At the ωB97X-D3(BJ) level, gaseous MoFCl5⁺ (doublet, cation of: pentachlorofluoromolybdenum) shows a least positive Hirshfeld spin population of any chlorine atom of -0.01 and a most positive spin population of an individual chlorine atom from Hirshfeld analysis of 0.51.